compound & symmetry & functional & remark & enthalpy of formation [eV/atom] & measured \\
\hline
monoclinic Pd2RbCs3Se4 & Cm & SevenNet-l3i5+D3(BJ) (machine-learned potential) & - & -0.91 & - \\
CdSnSCl2 & Cmcm & HSE06 & doubtful: it includes the strain energy of another functional's geometry & -0.92 & - \\
orthorhombic Ga3Ir3Fe3Ti2Hf & Imm2 & OFR2 & doubtful: it includes the strain energy of another functional's geometry & -0.64 & - \\
keatite (SiO2) & P43212 & r2SCAN+rVV10 & - & -3.04 & SiO2 (quartz, P3121): formation enthalpy = -914.4 kJ/mol (298 K) \\
monoclinic Al2Ru3CoNb4 & C2 & PBEsol & - & -0.18 & - \\
monoclinic ordered CdS0.2Se0.8 & C2/m & rMS-RPBEl & doubtful: it includes the strain energy of another functional's geometry & -0.40 & - \\
BaIrO2 & Cmcm & vdW-DF-cx & - & -1.81 & - \\
tetragonal Lu2SbPO8 & P-42m & r2SCAN+rVV10 & - & -2.91 & - \\
orthorhombic CoTaTe5 & Cmcm & MS-B86bl & doubtful: it includes the strain energy of another functional's geometry & -0.28 & - \\
monoclinic MoVTi3C5 & Cm & HSE06 & - & -0.74 & - \\
monoclinic Sn4ZrS10 & C2/m & rVV10 & - & -0.71 & - \\
monoclinic Al2InN3 & Cc & SG4 & doubtful: it includes the strain energy of another functional's geometry & -0.86 & - \\
tetragonal Ru2YGeSi & I4mm & PET-OMat-S (machine-learned potential) & - & -0.77 & - \\
tetragonal In6Rh4La & I-42m & PBEsol & - & -0.43 & - \\
monoclinic ReMoS2Te2 & Cm & SOGGA11 & doubtful: it includes the strain energy of another functional's geometry & -0.35 & - \\
Na5PO4Te & P4/nmm & HSE06 & - & -1.90 & - \\
cubic Cu2YMg & Fm-3m & SevenNet-l3i5 (machine-learned potential) & - & -0.21 & - \\
tetragonal AlAgLa4 & P4/mmm & vdW-DF-cx & doubtful: it includes the strain energy of another functional's geometry & -0.16 & - \\
trigonal AgLaCs2I6 & P-3m1 & MACE-MPA-0 (machine-learned potential) & - & -1.46 & - \\
LuCoH3 & Cmcm & r²SCAN & - & -0.51 & - \\
rhombohedral GaTi3O6 & R3 & rVV10 & doubtful: it includes the strain energy of another functional's geometry & -2.74 & - \\
trigonal InB2P2As & P3m1 & PBEsol & - & 0.11 & - \\
orthorhombic indium(II) sulfide & - & PBEsol & - & -0.53 & formation enthalpy = -138.1 kJ/mol (298.15 K) \\
Sr2Zn2In3Ga3 & C2 & vdW-DF3-opt1 & - & -0.37 & - \\
Hf2Au2In & P42/mnm & optB86b-vdW & doubtful: it includes the strain energy of another functional's geometry & -0.48 & - \\
trigonal InSiS3 & P-31m & rev-vdW-DF2 & - & -0.69 & - \\
orthorhombic Bi2In2CuAg & F222 & r²SCAN & - & 0.13 & - \\
monoclinic Mo2La2C3 & C2/m & vdW-DF-cx & doubtful: it includes the strain energy of another functional's geometry & -0.27 & - \\
rhombohedral SnFe3Ge & R-3m & PBEsol & - & -0.12 & - \\
tetragonal Cu8GdYb3 & P-4m2 & PBEsol & - & -0.23 & - \\
orthorhombic Ga3BP4 & Amm2 & r²SCAN & - & -0.25 & - \\
Mg2HgZnS4 & I-42m & OFR2 & doubtful: it includes the strain energy of another functional's geometry & -1.03 & - \\